DFT results

HSE06-D3(BJ)//r2SCAN+rVV10 predicts that the reaction Zr* + 4 F* + 3 H2(g) → Zr vacancy + ZrH3F(g) + 3 HF(g) at a top Zr atom (originally bonded to 6 F) on ZrF$_{4}$(-111) in the β phase (1.80 nm² cell) (remark: r2SCAN+rVV10 missed its lab check on which materials etch) has an overall reaction energy per atom removed of 8.97 eV.
HSE06 hybrid DFT gives the complex formed by a phosphorus-for-silicon substitution and a phosphorus-for-silicon substitution in sinoite (disilicon dinitride oxide) (in its lowest form at each charge) (remark: the pair may not be bound; not checked against measurements) a lowest principal value of the elastic dipole (positive if it expands the crystal) (charge +2, Fermi level at the valence band top) of -16.8 eV, a middle principal value of the elastic dipole (positive if it expands the crystal) (charge +2, Fermi level at the valence band top) of -14.2 eV and a highest principal value of the elastic dipole (positive if it expands the crystal) (charge +2, Fermi level at the valence band top) of -10.6 eV.
r2SCAN+rVV10 predicts that the etch step (*As)2(*AsF)GaF → the surface without it + GaF(g) (GaF leaving; once the site has reacted with 1 F2) on pristine GaAs(110) (1.35 nm² cell) (remark: not checked against measurements) has a reaction energy (to the separated products) of 2.60 eV and a desorption energy of the gaseous product of 1.05 eV.
B3LYP-D4/C-PCM gives H$_{3}$PO$_{4}$-mediated Si–N bond scission by water at the Si(NH$_{2}$)$_{2}$-NH unit of the Si(NH$_{2}$)$_{2}$NH(SiH$_{2}$NH)$_{3}$ ring (silicon nitride cluster model, aqueous phase) (3 further explicit waters, etchant at 1 mol/L, associative path) (remark: this method missed its lab check; probably overstates the barrier, as another protonated group would leave first; another path, with a much lower barrier, may be taken instead; ωB97M-V's Si-N barriers are far below those from measured etch rates) a Gibbs energy rise at 25 °C (between the two points that set ωB97M-V's barrier) of 70.4 kJ/mol.
harmonic transition-state theory on optB88-vdW//rev-vdW-DF2 gives the reaction Rh(acac)(CO)2* + H* → Rh(CO)2* + Hacac* on Rh(211) precovered with 11.2 H per nm² (1.78 nm² cell, Hacac: acetylacetone (enol), acac: acetylacetonate) (remark: the same calculation in rev-vdW-DF2 missed its lab check on clean surfaces' barriers; the barrier may be too low, as DFT didn't follow the whole path; DFT didn't follow the whole path; may be too fast, as any rise to the separated fragments isn't counted) a log10 of the forward rate constant in s⁻¹ (200 °C, per site at unit coverages) of 9.5, a log10 of the forward rate constant in s⁻¹ (300 °C, per site at unit coverages) of 10.2 and a log10 of the forward rate constant in s⁻¹ (400 °C, per site at unit coverages) of 10.7.
DD-r2SCAN predicts that N on O's site next to N on O's site in monoclinic HfO2 in P21/c (in its lowest form at each charge) (remark: not checked against measurements) has a transition level above valence band (+4/+3) of 1.65 eV, a pressure coefficient of the transition level's height above the valence band (+4/+3) of -20 meV/GPa and a pressure coefficient of the transition level's depth below the conduction band (+4/+3) of 28 meV/GPa.
ωB97M-V//ωB97X-D3(BJ) predicts that the gas-phase reaction Hf(CH3O)(MeCp)2(CH3) + Si(O)(OSiH3)2 → Hf(OSi(CH3)(OSiH3)2)(CH3O)(MeCp)2 (second reactant: a molecular model of a silanone, which is an Si=O; surface modeled: silica) (remark: not checked against measurements) has a reaction enthalpy at 298 K of -394.1 kJ/mol, a Gibbs energy of reaction at 100 °C and 1 bar of -314.3 kJ/mol, a Gibbs energy of reaction at 200 °C and 1 bar of -292.8 kJ/mol, a Gibbs energy of reaction at 300 °C and 1 bar of -271.4 kJ/mol and a Gibbs energy of reaction at 400 °C and 1 bar of -250.1 kJ/mol.
r2SCAN+rVV10 predicts that one NH3 molecule in GeS$_{2}$ with an amorphous structure (at one cell's bottleneck, in a ring of 11 Ge and 11 S atoms, centred 2.4 Å from the nearest atom of the undisturbed glass, closest contact H to S 2.24 Å) (remark: a learned potential made the glass; the barrier is only a lower bound for its path; a lower path may be missing) has a length of the hop over the barrier of 1.7 Å, a largest net move of an atom of the glass in the hop over the barrier of 0.5 Å, a barrier of that single hop from its shallower side (at coarser settings) of 0.15 eV and a barrier of that single hop from its deeper side (at coarser settings) of 0.57 eV.
HSE06 ΔSCF on r2SCAN+rVV10 geometries predicts that a C atom (in C2H5O; bonded to 3 H and C) of reacted EtOH (split into C2H5O (on Zr) and H (on O)) on bare monoclinic ZrO2(001) (coverage 0.93 per nm²) (remark: not checked against measurements; the surface is metastable, as it has a lower form; other products may be lower) has a core-level C 1s binding-energy shift (relative to C bonded to 3 H and C in gaseous EtOH) of -0.69 eV.
r2SCAN+rVV10 predicts that the reaction Si-Si + H2 → Si-H + H-Si of one molecule with one Si-Si bond in amorphous SiO_x (x = 1.5) in a supercell of composition Si$_{44}$O$_{66}$ (at the bond with the lowest transition state found) (remark: barely checked against measurements; the glass is a bond-switching model; probably about 0.2 eV too low, to judge by coupled cluster on molecules) has an activation barrier (from the molecule's lowest state beside the bond) of 1.43 eV.
r2SCAN meta-GGA predicts that ideal, defect-free fcc Ir (pulled normal to (210) at 0 K with the lateral lattice held and no shear, in its smallest cell, which allows no slip) (remark: not checked against measurements) has an ideal tensile strength (the highest normal stress) of 48.3 GPa.
r2SCAN+rVV10 gives the etch step SF4(g) → F (on 2 Zn) + SF3 (on 1 O) (SF4 breaking its S-F bond) on pristine (10-10) facet of hexagonal wurtzite ZnO (1.34 nm² cell) (remark: the saddle covers only a later part of the step) a zero-point correction to the transition-state energy (relative to the separated reactants) of -0.01 eV.
r2SCAN with semicore states gives a Ga atom (bonded to 4 O at 1.82 to 1.86 Å) in amorphous In-Ga-O with In:Ga = 2:1 (defect-free, quenched sample 6) (remark: such values missed their lab check; a learned potential made the glass; the sign means little, as η is near 1) a quadrupole coupling C_Q of ⁷¹Ga of -5.0 MHz.
r2SCAN on HSE06 geometries gives the complex formed by a vanadium-for-silicon substitution and silicon on the carbon site in 4H-silicon carbide (4H polytype, charge 0, spin 1/2, on the quasi-cubic site of C and the quasi-cubic site of Si, about C1 symmetry, nucleus: Si with 4 C at 1.86 to 1.94 Å, 2.67 Å from the atom with the most spin) (remark: the isotropic part lacks core polarization) an isotropic ²⁹Si hyperfine coupling a of -20.6 MHz and an axial ²⁹Si hyperfine coupling b (A∥ = a + 2b) of -1.00 MHz.
r2SCAN+rVV10 predicts that the band of the bend of SiH bonded to two N and O (mixed with the torsion of OH bonded to Si; the lower in wavenumber of 2 such; one mode per cell) at the reacting site after the step Hf-O-H* + SiH(NMe2)3 → Hf-O-SiH(NMe2)2* + HNMe2 (earlier: HfCl4 binds at O-H and loses Cl as HCl, then H2O replaces the grafted group's Cl with OH, releasing HCl (three times)) on α-cristobalite SiO$_{2}$(101) surface with 4.9 single silanol groups per nm² (1.6 nm² cell) (remark: the product may have lower forms) has a share of the named motion in the band of 53 %.
HSE06 on r2SCAN+rVV10 geometries gives Ba/Mo co-substituted Pca2₁ ZrO$_{2}$ (Ba on 3.12% of cation sites, Mo on 3.12% of cation sites) (stress-free, one quasi-random Zr30BaMoO64 cell) (remark: not checked against measurements) a theoretical band gap (counting any defect levels) of 2.97 eV.
r2SCAN+rVV10 gives the band of the up-and-down vibration of H bonded to three Mo (mixed with the in-plane vibration of H bonded to three Mo; one mode per cell) at the reacting site after the step C5H5* → C5H4* + H* (earlier: Cp is adsorbed alone) on clean Mo(110) (1.1 nm² cell) (remark: such values missed their lab check in r2SCAN+rVV10; the product may have lower forms) a harmonic wavenumber of 1219 cm-1 and a harmonic wavenumber with D in place of H of 863 cm-1.
DFT-LDA gives Sr/Nb co-substituted Pca2₁ ZrO$_{2}$ (Sr on 3.12% of cation sites, Nb on 6.25% of cation sites) (stress-free, one quasi-random Zr29Nb2SrO64 cell) a mean static permittivity (at fixed strain) of 25.6, a static permittivity along the long axis a (at fixed strain) of 22.3, a static permittivity along b (at fixed strain) of 28.3 and a static permittivity along the polar axis c (at fixed strain) of 26.2.
RPBE//rev-vdW-DF2 predicts that the Al(CH$_{3}$)$_{2}$Cl* → Al(CH$_{3}$)$_{2}$* + Cl* step on a NiAl(110) slab with Al/Ni termination and 1.2 iPr-dad per nm² already adsorbed (1.64 nm² cell, iPr-dad: 1,4-diisopropyl-1,4-diazabutadiene) (remark: the saddle has no imaginary mode on a rigid slab; the reactant is unbound in this method, so this means little) has an activation barrier from the adsorbed reactant of 0.19 eV.
PBEsol on HSE06 geometries gives a hafnium-for-gallium substitution in zinc-blende gallium phosphide in F-43m (charge -1, spin 1, about C3v symmetry, nucleus: Ga with 4 P at 2.34 to 2.37 Å, 3.91 Å from the atom with the most spin, mean of 3 alike) (remark: the isotropic part lacks core polarization) an isotropic ⁶⁹Ga hyperfine coupling a of 127 MHz and an axial ⁶⁹Ga hyperfine coupling b (A∥ = a + 2b) of 0.95 MHz.
PBE0-D3(BJ)/SMD//B3LYP-D4 predicts that the aqueous cleavage of the Si-O bond of Si(OH)F2-OSiH3 (a cluster model of SiO2) by H3PO4 (1 further explicit water, etchant at 1 mol/L, associative path) (remark: this method missed its lab check; in ωB97M-V/SMD it lies below a neighboring minimum, so is no barrier from that side) has a Gibbs energy of the first transition state relative to the separated reactants (Si-O forms, 25 °C) of 29.2 kJ/mol and a Gibbs energy of the second transition state relative to the separated reactants (H transfer, 25 °C) of 48.0 kJ/mol.
r2SCAN on r2SCAN+rVV10 geometries predicts that a C atom (bonded to O and 2 C) of intact adsorbed acetone on clean (101)-oriented anatase-type TiO$_{2}$ surface (coverage 0.86 per nm²) (remark: less sure, as electrons probably drifted into a level that the hole pulls down) has a Bader charge of C (with the core hole, counting its charge) of -0.03 e and an adsorbate's gain of Bader electrons with the core hole (which overstates the charge transfer) of 0.31.
r2SCAN+rVV10//rev-vdW-DF2 predicts that the reaction Co(iPr-amd)2(g) + 4 SiH3Cl(g) → CoSi2(s) + 2 HiPr-amd(g) + 2 SiCl2(g) + 5 H2(g) (HiPr-amd: N,N'-diisopropylacetamidine, iPr-amd: N,N'-diisopropylacetamidinate) (remark: this method missed its lab check, putting depositions too far uphill) has an electronic reaction energy of 0.34 eV, a reaction free energy with each gas at 1 bar (200 °C) of -2.22 eV, a reaction free energy with each gas at 1 bar (300 °C) of -2.73 eV and a reaction free energy with each gas at 1 bar (400 °C) of -3.24 eV.
HSE06-D3//r2SCAN+rVV10 predicts that HfCp(NMe2)3 adsorbed on hydroxylated β-Ga2O3(010), with 5.8 terminal OH and 5.8 bridging OH per nm² (coverage 0.73 per nm², reacted: HfC11H25N3 (with H2 from the surface, on O)) (remark: not checked against measurements; other products may be lower) has a reactive adsorption energy from the gas (negative if exothermic) of -2.49 eV.
r2SCAN+rVV10//rev-vdW-DF2 predicts that Al(CH$_{3}$)I* → Al(CH$_{3}$)* + I* over the clean Al-terminated D023-ZrAl$_{3}$(110) surface (remark: the same calculation in rev-vdW-DF2 missed its lab check; no saddle was found on the path; the top lies below the separated reactants or products) has an energy of the proposed path's top above the adsorbed reactant of -0.07 eV.
optB86b-vdW on r2SCAN geometries gives Re on W's site in WC in P-6m2 (remark: not checked against measurements) a solution energy (against bulk Re and bulk W) of 0.18 eV.
RPBE ΔSCF on r2SCAN+rVV10 geometries gives a Cl atom (bonded to Ti of the surface) of the adsorbed product of the step TaCl5 → TaCl4* + Cl* on clean TiN(100) surface (coverage 0.86 per nm²) (remark: its lab check passed, but had no case like this; the product may have lower forms) a core-level Cl 2p3/2 binding energy (from the Fermi level, calibrated to one measured line) of 197.90 eV.
r2SCAN with semicore states gives an O atom (bonded to 3 In and 1 Zn at 2.07 to 2.32 Å) in non-crystalline In–Ga–Zn oxide with [In]:[Ga]:[Zn] = 3:1:1 (defect-free, quenched sample 7) (remark: such values missed their lab check; a learned potential made the glass) a quadrupole coupling C_Q of ¹⁷O of 2.39 MHz.
B3LYP-D4/C-PCM gives the aqueous cleavage of the B-O bond of BF2-OSi(OH)3 (a cluster model of borosilicate glass) by HO2⁻ (keeping its O-O bond) (3 further explicit waters, etchant at 1 mol/L, associative path) (remark: this method missed its lab check; rough, as its top isn't a saddle) a Gibbs energy rise at 25 °C (between the two points that set ωB97M-V's barrier) of 108.6 kJ/mol.
RPBE ΔSCF on r2SCAN+rVV10 geometries predicts that an S atom (bonded to 3 Ru of the surface) of adsorbed atomic S on Ru(0001), with a quarter layer of O in hcp hollows (2×2) (coverage 0.99 per nm²) (remark: not checked against measurements) has a core-level S 2p3/2 binding-energy shift (relative to S bonded to 2 H in gaseous H2S, after adding the adsorbate-free surface's work function) of -3.64 eV.
ωB97X-D3(BJ) predicts that gaseous VHEt3⁻ (triplet, anion of: triethylhydridovanadium) has a V-H distance (center to ligand) of 1.760 Å, a V-C distance (center to ligand) of 2.104 Å, a smallest C-V-C angle of 108 degrees, a largest C-V-C angle of 109 degrees, a smallest C-V-H angle of 110 degrees and a largest C-V-H angle of 111 degrees.
r2SCAN+rVV10//rev-vdW-DF2 gives the surface reaction AlH$_{3}$I* → AlH$_{2}$I* + H* over η2-CuAl(001) (Al/Cu termination, b < c < a setting) (remark: this method puts whole depositions too far uphill) a reaction energy (each species adsorbed separately) of 0.34 eV.